Computed values

With transition-state theory on ωB97M-V//r²SCAN+rVV10, we obtain for the reaction O-[C3H9Si]* + HfCpCl3 → O-Hf(C5H5)Cl2* + [C3H9Si]Cl (HfCpCl3 = trichloro(cyclopentadienyl)hafnium) at a full inhibitor layer of (dimethylamino)trimethylsilane (bound by SiMe3(NMe2) + H* → SiC3H9* + C2H7N; 2.8 per nm²), less one molecule per cell, on amorphous SiO2 with 4.1 OH per 100 Å² of surface (1.45 nm² cell, gas at 10 Pa) (remark: not checked against measurements; one patch of a glass that a learned potential made; the slab has a lower form; with estimated vibrations) a log10 of net reaction events per site per second at 150 °C, disregarding competing reactions of -12.4, a log10 of net reaction events per site per second at 250 °C, disregarding competing reactions of -10.4 and a log10 of net reaction events per site per second at 350 °C, disregarding competing reactions of -9.0.